With r2SCAN+rVV10, we obtain for K2SiTe3 (space group P-1) a dn_avg/dP of 94.66 10⁻³ per GPa, a largest stress-optical coefficient of 124.91 per TPa, a highest AO figure of merit for longitudinal acoustic waves of 380.31 10⁻¹⁵ s³/kg and a maximum Brillouin figure of merit n⁷p²/(ρv) of 2600 10⁻⁹ m² s/kg.
Calculations on L10 TiGa (space group P4/mmm) with r2SCAN yield an atomic volume of 15 A^3/atom.
Calculations on CrB-type BNb (space group Cmcm) with r2SCAN+rVV10, from the Fermi surface yield a mean plasma frequency of 4.94 eV.
Calculations on ISr2Zn2 (space group P6_3/mmc) with r2SCAN+rVV10 yield a formation energy from the elements of -0.8 eV/atom.
With r2SCAN+rVV10, for the best-conducting or the mean polarisation, we obtain for Te3Y (space group Cmcm) an energy of the lowest-lying plasmon mode for the most conducting or the mean polarization of 16.62 eV.
Calculations on MgNiO3 (space group R-3) with r2SCAN yield a static dielectric constant ε0 of 11.
Calculations on BiPd2Sb (space group P-6m2) with PBEsol with the coupling to phonons yield a Sommerfeld coefficient of 6.57 mJ/(mol K²).
With an independent-particle absorption spectrum (r2SCAN+rVV10, shifted to HSE06's gap), we obtain for CdInBr3 (space group Pnma) an IPA optical dielectric constant of 4.94, a long-wavelength birefringence in the independent-particle approximation of 0.019, a zero-frequency IPA refractive index n(0) of 2.22, a spread in the absorption edge across light polarizations of 0.65 eV and a calculated absorption onset relative to the band gap of 0.57 eV.